Calculated properties

At the LAK on r2SCAN geometries level, a Zn atom (bonded to 4 O; 3.85 Å from the defect) at an O vacancy holding one H (charge +1; as H on metal; the missing O was bonded to 2 In and 1 Ga; nearest metals Ga at 1.8 Å, In at 2.0 Å, In at 2.4 Å, Zn at 3.2 Å and Zn at 3.3 Å) in amorphous InGaZnO4 quenched at 3 K/ps (remark: such values missed their lab check; a learned potential made the glass) shows a ⁶⁷Zn quadrupolar coupling constant C_Q of -9.8 MHz.